trigonal Cu11Zn6GeSe3S15 (P31m) was studied in r2SCAN, where its net magnetic moment equals 0.00 μB/atom.